Computed values

Calculations on a N vacancy (VN) in CdC4N2H4Cl2 [C2/m] (in equilibrium with the phases into which the crystal would decompose) with r2SCAN+rVV10 with HSE06 band edges yield a defect formation energy at mid-gap of 1.66 eV. With HSE06, we obtain for a (203)-oriented surface of K6Pb2O5 [P-1] (top layer PbO, then K12Pb2O8, from the bulk band edges) a CBM depth below vacuum of 0.5 eV. Calculations on a Tm dopant on a Mg site (TmMg) in Mg4TiN4 [P-1] (site 2i at 0.25 0.74 0.5) with r2SCAN with HSE06 band edges (remark: further charges may be stable; 4f levels left out) yield a charge-state transition level (1+/0) referenced to the VBM of 2.67 eV and a charge-state transition level (1+/0) under the CBM of 0.12 eV. Calculations on a F dopant on a S site (FS) in ordered Cd0.2Zn0.8S [P3m1] (site 1b at 1/3 2/3 0.18) with HSE06 yield a charge-state transition level (1+/1−) referenced to the VBM of 1.51 eV and a charge-state transition level (1+/1−) under the CBM of 1.05 eV. With r2SCAN, we obtain for a (0001)-oriented surface of aphthitalite (tripotassium sodium disulfate) (top layer a half-occupied layer of K, then O) an outward relaxation of surface K atoms relative to the slab center of -0.21 Å. With r2SCAN with HSE06 band edges, we obtain for a native Sn interstitial (Sn_i) in SrCaSn [Pnma] a charge-state transition level (1−/2−) referenced to the VBM of 0.66 eV and a charge-state transition level (1−/2−) under the CBM of 0.01 eV. Calculations on a neutral Ge vacancy (VGe) in YCoGe [Pnma] (Ge-rich) with r2SCAN yield a formation energy before relaxation of 3.90 eV and a net magnetic moment change Δμ of 0.7 Bohr magnetons. With r2SCAN with HSE06 band edges, we obtain for a F dopant on an O site (F_O) in gallium vanadate [Cmcm] (site 8f at 0 0.24 0.03, in the growth that favours it most) (remark: further charges may be stable) a defect formation energy at mid-gap of 0.35 eV. Calculations on Mg on the Cd site (MgCd) in ordered Mg0.8Cd0.2S [I-4m2] with r2SCAN with HSE06 band edges yield a charge-state transition level (1+/0) referenced to the VBM of 0.04 eV and a charge-state transition level (1+/0) under the CBM of 3.70 eV. With PBE0, we obtain for a vacancy–H defect pair (V_Hf–H_i) in monoclinic hafnia [P21/c] a charge-state transition level (1−/3−) referenced to the VBM of 2.17 eV. With r2SCAN with HSE06 band edges, we obtain for Li2Pt(IO3)6 [P3] a p-type pinning level above the valence band edge of 1.33 eV and an n-type pinning energy below the conduction band minimum of 1.14 eV. Calculations on diffusion of interstitial Pt in gallium(III) arsenide [F-43m] (zinc-blende, neutral charge state) with HSE06 yield a migration barrier in all three dimensions of 0.53 eV. With r2SCAN, we obtain for a dilute Ge solute in tetragonal Mo5Si3 [I4/mcm] (remark: it replaces Si) an enthalpy of dissolution per solute atom at saturation of 0.12 eV and a change in volume on solute incorporation of 2.0 Å³ per solute atom. With HSE06, we obtain for In on Ga's site next to S on N's site in wurtzite GaN [P63mc] a net magnetic moment of the defect with charge +1 of 0 Bohr magnetons. Calculations on a (001)-oriented surface of MgGaN [P4/nmm] (top layer Mg, then N) with r2SCAN yield a direction-averaged surface stress (tensile positive) of 3.0 N/m. With DD-RSH-CAM, we obtain for a Hf dopant on a Li site (HfLi) in ferroelectric LN [R3c] a zero-phonon line for hole capture in charge state +2 of 4.77 eV, a d_FC (hole capture, initial charge state +2) of 0.78 eV, a mean phonon energy ħω for hole capture at q = +2 of 98 meV, a Huang–Rhys factor (lower bound) for hole capture in the +2 charge state of 7.9, a classical hole capture barrier (q = +2) of 5.14 eV and a luminescence band maximum for radiative capture of a hole by the defect with charge +2 of 3.99 eV.